We ran r2SCAN+rVV10 with HSE06 band edges on R-3m SrSn2As2(0001) on a Pnma SrTa2O6(101) substrate (remark: this method failed a lab check: a barrier's change between two metals on one substrate) and found that its Schottky barrier Φ_n is 0.94 eV and its Schottky barrier Φ_p is 3.86 eV. We ran r2SCAN with HSE06 band edges on TaAl3 on 6H-SiC(0001) (remark: this method failed its lab check) and found that its Schottky barrier Φ_n is 1.23 eV and its Schottky barrier Φ_p is 1.68 eV. We ran r2SCAN with HSE06 band edges on ZrW2 on ZnO(0001) (remark: this method failed its lab check) and found that its Schottky barrier Φ_n is -1.44 eV and its Schottky barrier Φ_p is 3.94 eV. We ran r2SCAN+rVV10 with HSE06 band edges on Fm-3m Al(111) on P3221 SiO2(01-11) (remark: this method failed a lab check: a barrier's change between two metals on one substrate) and found that its Schottky barrier Φ_n is 3.83 eV and its Schottky barrier Φ_p is 4.03 eV. Measurements on Al on SiO2 (amorphous) find a Schottky barrier for electrons of 3.25 eV (film, zero-field, Al/SiO2/Si stack, internal photoemission). When MoN on AlGaN2(000-1) is calculated with r2SCAN with HSE06 band edges (remark: this method failed its lab check), the Schottky barrier Φ_n is 2.60 eV and the Schottky barrier Φ_p is 1.58 eV. We ran r2SCAN with HSE06 band edges on the Sc2Pt/6H-SiC(0001) interface (remark: this method failed its lab check) and found that its Schottky barrier Φ_n is 0.95 eV and its Schottky barrier Φ_p is 1.96 eV. When Nb3Se4 on Si(111) is calculated with r2SCAN with HSE06 band edges (remark: this method failed its lab check), the Schottky barrier Φ_n is 0.42 eV and the Schottky barrier Φ_p is 0.69 eV. We ran r2SCAN with HSE06 band edges on the Ti2Cu3/SiGe(110) interface (remark: this method failed its lab check) and found that its Schottky barrier Φ_n is 0.47 eV and its Schottky barrier Φ_p is 0.56 eV. We ran r2SCAN with HSE06 band edges on RhSn2 on SiGe(110) (remark: this method failed its lab check) and found that its Schottky barrier Φ_n is 0.76 eV and its Schottky barrier Φ_p is 0.27 eV. When the 4H-SiC–amorphous Si0.6Y0.4O1.54N0.17 interface is calculated with r2SCAN with hybrid band edges (remark: a learned potential made the glass; this method failed a lab check: barrier for electrons), the conduction-band offset ΔE_c (Si0.6Y0.4O1.54N0.17 minus 4H-SiC) is 1.613 eV. We ran DFT (r2SCAN) on the ZrB2/GaN interface with ZrB2(0001) ∥ GaN(0001) (remark: the cell has a built-in field; an idealized interface; this method failed its lab check on Si and Ge) and found that its Φ_Bn is 1.13 eV and its p-type Schottky barrier height is 1.22 eV. When Pm-3m Cu3Au(100) on a P6_3/mmc SrCuAs(10-10) substrate is calculated with r2SCAN+rVV10 with HSE06 band edges (remark: this method failed a lab check: a barrier's change between two metals on one substrate), the Schottky barrier Φ_n is 0.57 eV and the Schottky barrier Φ_p is -0.04 eV.